{"compound": "SiI3N(CH3)2* on Si/Ti-terminated Ti5Si3(0001)", "method": "r2SCAN+rVV10//rev-vdW-DF2", "remark": "the same calculation in rev-vdW-DF2 missed its lab check on binding energies; run without spin, with rev-vdW-DF2's change with spin added; the program warned about an electronic state", "Gibbs adsorption energy within the harmonic approximation at 200 °C and 10 Pa [eV]": -0.47, "Gibbs adsorption energy within the harmonic approximation at 300 °C and 10 Pa [eV]": -0.16, "Gibbs adsorption energy within the harmonic approximation at 400 °C and 10 Pa [eV]": 0.15}
{"compound": "anatase O2Ti", "system": "Ag diffusing interstitially, path: the lowest for long-range travel, charge +2", "method": "PBEsol", "remark": "the supercell may bias an open shell's anisotropy; not checked against measurements", "strain derivative of the migration barrier for biaxial strain in the (001) plane (tensile positive) [meV/%]": 31, "lower limit over orientations of the slope of hopping barrier versus tensile strain, uniaxial loading along [100] [meV/%]": -85, "upper limit over orientations of the slope of hopping barrier versus tensile strain, uniaxial loading along [100] [meV/%]": 111}
{"compound": "Ni at the Σ13 (510)[001] symmetric tilt grain boundary in bcc Mo", "system": "interstitial, 3.95 solute atoms per nm²", "method": "r2SCAN", "shortest nickel-molybdenum distance [Å]": 2.48, "q_Bader(Ni solute) [e]": -0.78, "change in grain boundary normal expansion with respect to the clean boundary [Å]": 0.29}
{"compound": "amorphous indium gallium oxide with an atomic In:Ga ratio of 2:1", "system": "11 O atoms (those within 4 Å of the defect) at an O vacancy (charge +2; the missing O was bonded to 4 In; nearest metals In at 2.1 Å, In at 2.2 Å, In at 2.4 Å, In at 2.7 Å and In at 3.2 Å)", "method": "r2SCAN", "remark": "not checked against measurements; a learned potential made the glass; without the cell's charged background, about 0.2 eV higher per unit of positive charge", "average initial-state O 1s BE shift vs. the same atoms in the defect-free cell [eV]": 0.15}
{"compound": "Ru(acac)2(CO)2* → Ru(CH3C(O)CHC(CH2)O)(acac)(CO)2* + H* step on Ru(10-15) with 5.9 NH per 100 Å² preadsorbed", "system": "1.69 nm² cell, acac: acetylacetonate", "method": "harmonic transition-state theory on optB88-vdW//rev-vdW-DF2", "remark": "the same calculation in rev-vdW-DF2 missed its lab check on clean surfaces' barriers; the search may have missed a lower arrangement of the layer; may be too fast, as any rise to the separated fragments isn't counted", "base-10 logarithm of the forward reaction rate constant in s⁻¹ at 200 °C": 4.9, "base-10 logarithm of the forward reaction rate constant in s⁻¹ at 300 °C": 6.2, "base-10 logarithm of the forward reaction rate constant in s⁻¹ at 400 °C": 7.2, "log₁₀ of the reaction probability per gas-surface collision at 300 °C, without blocking by the layer": 0.0}
{"compound": "Hf2Si2O5N2 in non-crystalline form", "system": "reaction Hf-O + HBr → Hf-Br + H-O of one molecule with one Hf-O bond, at one 2.02 Å bond picked for a low transition state, with the attacked Hf bonded to 3 O and 2 N, and the leaving O to 1 Si and 1 Hf at an angle of 104° to the bond", "method": "transition-state theory on r2SCAN+rVV10", "remark": "not checked against measurements; a learned potential made the glass; may be several orders of magnitude too high; the search is unsure in glasses with a metal; the attacked bond doesn't fully break; no tunnelling or back reaction", "intrinsic rate constant at 25 °C with the molecule in place at the bond (log10 of the value in s⁻¹)": 11.0, "base-10 logarithm of the per-bond reaction rate in s⁻¹ under equilibrium with the gas phase (p = 1 bar, T = 25 °C)": -4.4}
{"compound": "amorphous gallium zinc oxide with an atomic Ga:Zn ratio of 2:1", "system": "Ga atom (bonded to 5 O; 3.62 Å from the defect) at an O vacancy with one H 2.2 Å away (charge -1; as H on metal; the missing O was bonded to 2 Ga and 1 Zn; the metals nearest to the vacant site are Ga at 1.2 Å, Zn at 1.9 Å, Ga at 2.4 Å, Ga at 2.7 Å and Zn at 3.1 Å)", "method": "LAK on r2SCAN geometries", "remark": "such values missed their lab check; a learned potential made the glass; metals trap two of the electrons", "⁷¹Ga QCC (C_Q) [MHz]": 12.1}
{"compound": "fluorinated wurtzite ZnO(10-10) with 11.9 F per nm²", "system": "surface Zn atom (bonded to 2 O and 2 F, and to O of the adsorbate; 1.0 Å below the adsorbate-free surface's top heavy atom) beside intact adsorbed RuO4, surface concentration Γ = 0.75 nm⁻²", "method": "r2SCAN on r2SCAN+rVV10 geometries", "remark": "the surface is metastable, as it has a lower form", "ground-state partial charge on Zn from Bader analysis [e]": 1.42, "Bader charge of Zn with the core hole (hole charge included) [e]": 2.02}
{"compound": "AlP (F-43m) at a substitutional Te doping level of 7.6×10²⁰ cm⁻³ (P-site dopant fraction x = 3.12%)", "system": "periodic neutral impurities, r2SCAN lattice of the undoped host, spin-orbit coupling neglected", "method": "TASK on r2SCAN geometries", "remark": "not checked against measurements", "doped-to-undoped band velocity ratio at the Fermi surface, corrected for supercell band folding": 1.04, "unfolded spectral weight at the Fermi wave vector kF [%]": 84, "Te-derived fraction of the band at the Fermi level EF [%]": 3.1, "host band weight on the substitution site before doping (at the Fermi surface) [%]": 1.6}
{"compound": "Al2O3 on InGaZnO4 (both amorphous)", "system": "In atom (bonded to 4 O at 2.11 to 2.19 Å and 1 S at 2.57 Å; bonded to the added S; 0.8 Å into the amorphous Al2O3 from the interface) at an O vacancy with added S (charge +2; 1.6 Å into the amorphous InGaZnO4 from the interface) in a stack", "method": "HSE06", "remark": "one small model of the interface", "indium partial atomic charge (IAO scheme, ground state) [e]": 1.21}
{"compound": "HCN* → CH* + N* on Al/Cu-terminated θ-CuAl2(101)", "method": "harmonic transition-state theory on rev-vdW-DF2", "remark": "this method missed its lab check on barriers; the surface itself rearranges", "base-10 logarithm of the forward reaction rate constant in s⁻¹ at 200 °C": 3.5, "base-10 logarithm of the forward reaction rate constant in s⁻¹ at 300 °C": 5.2, "base-10 logarithm of the forward reaction rate constant in s⁻¹ at 400 °C": 6.4, "300 °C reverse rate constant per site at unit coverages, log10(k/s⁻¹)": 0.5, "log10 of the reactive uptake coefficient per gas-surface collision at T = 300 °C": 0.0}
{"compound": "*CHCCHCHCCH2C → *CCH2CCHCHCC + *H over Ir(100)", "method": "optB88-vdW//rev-vdW-DF2", "remark": "not checked against measurements", "ΔEr (each adsorbed species calculated separately) [eV]": 0.33}
{"compound": "Si_Se defect in a free-standing GaSe monolayer", "method": "HSE06", "remark": "a charge is only barely stable", "stable defect charge q (EF = midgap) [e]": 0.00, "most positive stable charge state [e]": 1, "lower limit of the stable charge-state range [e]": -1}
{"compound": "amorphous mixed oxide of indium, gallium and zinc in the atomic proportions 2:1:2", "system": "O atom (bonded to 1 In and 2 Zn; 3.53 Å from the defect) at an O vacancy holding one H (charge -1; as H on metal; the missing O was bonded to 1 In, 1 Ga and 1 Zn; nearest metals Ga at 1.5 Å, Zn at 1.9 Å, In at 2.0 Å, Zn at 3.4 Å and Zn at 3.7 Å)", "method": "r2SCAN", "remark": "such values missed their lab check; a learned potential made the glass; it may ionize in a larger cell; metals trap two of the electrons, and in HSE06 such forms are almost never as stable as charge +1", "C_Q(¹⁷O) [MHz]": 4.71, "EFG tensor asymmetry": 0.37}
{"compound": "monoclinic HfO2", "space_group": "P21/c, No. 14", "system": "point defect Pd_Hf, charge -3, spin 1/2, about C1 symmetry, nucleus: Hf with 7 O at 2.05 to 2.32 Å, 2.91 Å from the atom with the most spin", "method": "PBEsol on HSE06 geometries", "net unpaired spin inside the atomic Voronoi polyhedron [electrons]": -0.002}
{"compound": "HfSi2", "space_group": "Cmcm, No. 63", "system": "freestanding [100]-oriented nanowire, 0.92 nm in diameter,, 15 atoms/cell, cell formula Hf5Si10", "method": "PBEsol on rescaled r2SCAN geometries", "remark": "partly reconstructed from the ideal cut; its moments gain little, and may vanish with more k-points", "largest atomic moment, m_max [μB]": 0.11, "minimum atomic magnetic moment m_min (negative when opposite to the largest moment) [μB]": 0.00, "sum of local magnetic moments per 15-atom cell [μB]": 0.35}
{"compound": "amorphous In-Ga oxide (In:Ga = 1:2)", "system": "O atom (bonded to 2 In and 1 Ga; 2.99 Å from the defect) at an O vacancy with one H 4.3 Å away (charge +1; as H on metal; the missing O was bonded to 1 In and 2 Ga; the metals nearest to the vacant site are Ga at 1.9 Å, In at 2.0 Å, Ga at 2.3 Å, In at 2.9 Å and Ga at 3.5 Å)", "method": "HSE06 on r2SCAN geometries", "remark": "such values missed their lab check; a learned potential made the glass", "C_Q(¹⁷O) [MHz]": 5.26}
{"compound": "adsorbate-free hexagonal La2O3(0001)", "system": "band of the Mo-Cl stretch of Cl bonded to Mo (mixed with the La-O stretch of O bonded to La and Mo; one mode per cell) at the reacting site after the step MoO2Cl2 → MoO2Cl* + Cl*, cell area 1.2 nm²", "method": "r2SCAN+rVV10", "remark": "the product may have lower forms", "average bond length for the stretching mode [Å]": 2.288, "Cartesian interatomic force constant along the bond [eV/Å²]": 12.1, "weight of the assigned motion in the band [%]": 78}
{"compound": "rutile GeO2", "space_group": "P42/mnm", "system": "Hg on Ge's site, net spin 1 μB at charge -1 and 0 μB at charge -2", "method": "DD-r2SCAN", "E(−/2−) - E_VBM [eV]": 2.93, "E_CBM - E(−/2−) [eV]": 2.07}
{"compound": "the reaction MoI4* + Si* → MoI3* + SiI* on Mo/Si-terminated tetragonal MoSi2(110)", "method": "rev-vdW-DF2", "remark": "this method missed its lab check", "activation energy relative to the separately adsorbed reactants [eV]": 1.21}
{"compound": "V_O close to an interface of Si(001)/SiO2/Al-doped HfO2", "system": "0.8 Å into the amorphous SiO2 from interface 2, the first interface of SiO2 with HfO2, total charge 0, reaction: Si-Si + HF → Si-F + H-Si", "method": "r2SCAN + transition-state theory with a kT/h prefactor", "remark": "one path at one site in one model; may include a change elsewhere in the stack; not checked against measurements", "log₁₀ of the forward reaction rate (s⁻¹) including zero-point energy at 125 °C": 3.4, "log₁₀ of the forward reaction rate (s⁻¹) including zero-point energy at 400 °C": 7.5, "base-10 logarithm of the reverse rate constant (s⁻¹) including zero-point energy at 125 °C": -16.0, "base-10 logarithm of the reverse rate constant (s⁻¹) including zero-point energy at 400 °C": -4.0}
{"compound": "cleavage by HF2⁻ with NH4⁺ of the Si–N bond of Si(OSiH3)(NH2)2–NHSiH3, a silicon oxynitride cluster, in aqueous medium", "system": "with 3 extra water molecules treated explicitly, 1 mol L⁻¹ preassembled etchant, via an associative pathway", "method": "PBE0-D3(BJ)/SMD//B3LYP-D4", "remark": "this method missed its lab check", "Gibbs energy change ΔG for forming the prereaction complex from the separated reactants at 25 °C [kJ/mol]": 15.5, "free energy of the Si–F bond-forming transition state TS1 relative to the isolated reactants at 25 °C [kJ/mol]": 24.8, "Gibbs free energy of the first intermediate (adduct) relative to the separated reactants at 25 °C [kJ/mol]": -33.4, "free energy at 25 °C of the second activated complex (2 hydrogen transfers) relative to the sum of the individual reactant free energies [kJ/mol]": -7.0, "relative Gibbs energy of the adduct INT2 (25 °C, separated reactants as zero) [kJ/mol]": -28.0, "relative Gibbs energy of the third transition state (Si-F bond formation, 25 °C, separated reactants = 0) [kJ/mol]": 1.9}
{"compound": "amorphous gallium zinc oxide with an atomic Ga:Zn ratio of 1:5", "system": "O atom (bonded to 1 Ga and 2 Zn; 1.89 Å from the defect) at interstitial H (charge +1; as a hydroxyl; nearest metals Zn at 2.4 Å, Zn at 2.6 Å, Zn at 3.1 Å, Ga at 3.1 Å and Zn at 3.1 Å)", "method": "HSE06 on r2SCAN geometries", "remark": "such values missed their lab check; a learned potential made the glass", "C_Q(¹⁷O) [MHz]": 3.37}
{"compound": "tetragonal rutile O2Sn", "system": "point defect Cr_Sn, charge +1, spin 1/2, about D2h symmetry, nucleus: O with 3 Sn at 2.04 to 2.09 Å, 3.79 Å from the atom with the most spin, mean of 4 alike", "method": "HSE06", "remark": "the ground state is unsure", "oxygen-17 hyperfine interaction tensor eigenvalue closest to zero [MHz]": -2.42, "¹⁷O principal hyperfine coupling constant (middle by magnitude) [MHz]": -2.56, "¹⁷O principal hyperfine coupling constant (largest in magnitude) [MHz]": -4.84, "core contribution to the ¹⁷O Fermi contact term [MHz]": 0.13}